Relaxed structures from a DFT study of the reaction Mo((CH3)3CN)2Cl2* → Mo(CH3C(CH2)(CH3)N)((CH3)3CN)Cl2* + H* on Mo(110) precovered with 11.4 O per nm²

They can include metastable forms and reference structures, such as a clean host or a free molecule. Learned potentials proposed many of the starting structures, and made any amorphous part.

A slab (Mo100O20), relaxed in rev-vdW-DF2 with the first 50 atoms held:
120
Lattice="13.6343 0 0 -4.5448 12.8545 0 0 0 25" pbc="T T F"
Mo 0 0 6
Mo 2.727 0 6
Mo 5.454 0 6
Mo 8.181 0 6
Mo 10.907 0 6
Mo -0.909 2.571 6
Mo 1.818 2.571 6
Mo 4.545 2.571 6
Mo 7.272 2.571 6
Mo 9.998 2.571 6
Mo -1.818 5.142 6
Mo 0.909 5.142 6
Mo 3.636 5.142 6
Mo 6.363 5.142 6
Mo 9.089 5.142 6
Mo -2.727 7.713 6
Mo 0 7.713 6
Mo 2.727 7.713 6
Mo 5.454 7.713 6
Mo 8.181 7.713 6
Mo -3.636 10.284 6
Mo -0.909 10.284 6
Mo 1.818 10.284 6
Mo 4.545 10.284 6
Mo 7.272 10.284 6
Mo 0.909 1.286 8.226
Mo 3.636 1.286 8.226
Mo 6.363 1.286 8.226
Mo 9.089 1.286 8.226
Mo 11.816 1.286 8.226
Mo 0 3.856 8.226
Mo 2.727 3.856 8.226
Mo 5.454 3.856 8.226
Mo 8.181 3.856 8.226
Mo 10.907 3.856 8.226
Mo -0.909 6.427 8.226
Mo 1.818 6.427 8.226
Mo 4.545 6.427 8.226
Mo 7.272 6.427 8.226
Mo 9.999 6.427 8.226
Mo -1.818 8.998 8.226
Mo 0.909 8.998 8.226
Mo 3.636 8.998 8.226
Mo 6.363 8.998 8.226
Mo 9.089 8.998 8.226
Mo -2.727 11.569 8.226
Mo 0 11.569 8.226
Mo 2.727 11.569 8.226
Mo 5.454 11.569 8.226
Mo 8.181 11.569 8.226
Mo 7.288 2.494 10.417
Mo 10.013 2.512 10.447
Mo 6.384 5.069 10.435
Mo 5.482 7.638 10.439
Mo 0.011 7.749 10.447
Mo 2.765 7.684 10.416
Mo 4.581 10.195 10.445
Mo 1.847 10.262 10.432
Mo 0.926 12.838 10.419
Mo 3.67 12.76 10.411
Mo 2.737 0.024 10.457
Mo 13.607 0.032 10.502
Mo 4.568 2.544 10.455
Mo 1.839 2.59 10.469
Mo 12.702 2.609 10.508
Mo 3.675 5.107 10.463
Mo 9.115 5.101 10.456
Mo 0.927 5.17 10.459
Mo 11.789 5.18 10.502
Mo 8.21 7.67 10.465
Mo 10.879 7.754 10.498
Mo 7.304 10.235 10.478
Mo -0.901 10.315 10.454
Mo 9.97 10.318 10.499
Mo 6.401 12.796 10.455
Mo 6.483 1.122 12.529
Mo 9.159 1.047 12.578
Mo 8.291 3.568 12.56
Mo 7.341 6.12 12.61
Mo 1.914 6.389 12.627
Mo 6.436 8.69 12.619
Mo 1.009 8.895 12.604
Mo 5.485 11.325 12.633
Mo 0.11 11.506 12.617
Mo 2.739 11.497 12.579
Mo 3.804 1.212 12.711
Mo 1.022 1.442 12.696
Mo 5.611 3.695 12.716
Mo 2.875 3.803 12.711
Mo 0.104 4.011 12.691
Mo 4.604 6.324 12.715
Mo -0.852 6.576 12.687
Mo 3.646 8.919 12.668
Mo -1.761 9.142 12.697
Mo -2.64 11.726 12.698
Mo 11.71 1.875 12.944
Mo 8.033 12.154 12.948
Mo 10.8 4.436 12.959
Mo 9.848 6.985 12.959
Mo 8.924 9.566 12.96
O 10.76 0.149 13.66
O 9.882 2.685 13.653
O 8.973 5.219 13.673
O 8.041 7.822 13.698
O 7.119 10.416 13.68
O 3.995 10.559 13.826
O 2.353 0.487 13.889
O 4.232 2.8 13.893
O 1.405 3.068 13.887
O 5.963 5.303 13.882
O 3.168 5.468 13.875
O 0.483 5.674 13.855
O 4.954 7.976 13.865
O -0.383 8.244 13.857
O -1.266 10.798 13.86
O 13.156 0.933 13.965
O 12.256 3.504 13.98
O 11.322 6.075 13.993
O 10.402 8.642 13.966
O 9.496 11.212 13.957
